Simulation summary

[GFN1-xTB (tight binding)] Nb2S3Se [P3m1]: electronic density of states near the Fermi level (within about 0.4 eV) = 0.976 states/eV per atom
[rev-vdW-DF2] AuGaAl [I-4m2], neutral Al-on-Ga antisite, under +4.5% of biaxial strain in the (001) plane, 24-atom cell: electronic density of states near the Fermi level (within about 0.4 eV) = 0.298 states/eV per atom
[DFT-LDA] cubic CdNi4O8Zn [F-43m]: electronic density of states near the Fermi level (within about 0.4 eV) = 0.622 states/eV per atom, spin polarisation of the electronic states near the Fermi level = 50.09 %, maximum site-projected spin moment = 0.599 Bohr magnetons
[r2SCAN+rVV10] tetragonal Al8CuMo2Ni [P4/mmm], point defect Si(Al), 1 in 16: electronic density of states near the Fermi level (within about 0.4 eV) = 0.179 states/eV per atom
[DFT-LDA] Pb2Ge5Si5 [P3m1], neutral Ge vacancy (site 3 of 5), 36-atom cell: electronic density of states near the Fermi level (within about 0.4 eV) = 0.197 states/eV per atom
[GGA-PBE] Pt3In7 [Im-3m] (remark: doubtful): electronic density of states near the Fermi level (within about 0.4 eV) = 0.273 states/eV per atom
[r²SCAN] orthorhombic Ba2GeSn5 [Amm2]: electronic density of states near the Fermi level (within about 0.4 eV) = 0.396 states/eV per atom
[SCAN] C15 V2Zr [Fd-3m]: electronic density of states near the Fermi level (within about 0.4 eV) = 1.930 states/eV per atom